Within SCAN, tetragonal ordered Cd0.2Mg0.8O (I-4m2, no. 119) (-2.4% biaxial strain in (001), no Poisson relaxation) is found to have an energy relative to the unstrained cell of 12.93 meV/atom and a mean in-plane stress, positive in tension of -6.981 GPa.

rock-salt vanadium carbide (Fm-3m, no. 225) (+1.6% equibiaxial strain in (001)) was studied in GFN1-xTB (tight binding), where its energy relative to the unstrained cell equals 6.988 meV/atom and its mean in-plane stress, positive in tension equals 6.790 GPa.

Within GFN1-xTB (tight binding), c-boron nitride (uniaxial strain ∥ [111]: +3%) is found to have an energy relative to the unstrained cell of 14.82 meV/atom and a uniaxial stress, positive in tension of 26.21 GPa.

tetragonal NiBaS2 (P4/nmm, no. 129) (uniaxial strain ∥ [110]: +2%) was studied in vdW-DF2, where its energy relative to the unstrained cell equals 3.493 meV/atom and its uniaxial stress, positive in tension equals 2.264 GPa.